DFT results

Compound, Symmetry, Method, Formation energy [eV per atom]
Ti4H5, P-43m, r2SCAN, -0.43
C14 Mo2Co3Si, -, r2SCAN, -0.18
BiAuTe, C2/c, r2SCAN+rVV10, -0.12
double perovskite Ba2DySbO6, -, r2SCAN, -2.96
La2ScRh3, R-3m, PBE, -0.72
NaPr2RuO6, P2_1/c, r2SCAN, -2.60
LiHf2N2Cl2, R-3m, r2SCAN, -1.85
VCo3B2, P6/mmm, r2SCAN, -0.15